hexagonal C2 Cu1 V4 Zn1 [P-6m2] by HSE -> density of states within about 0.2 eV of the Fermi energy 0.579 states/eV per atom